DFT-PBEsol run on zirconium tungsten vanadium selenide Zr2WVSe8, freestanding sheet finished: vacuum work function = 5.10 eV
PBE+D3(BJ) run on zinc indium sulfide ZnIn2S4, freestanding sheet (remark: doubtful) finished: vacuum work function = 6.48 eV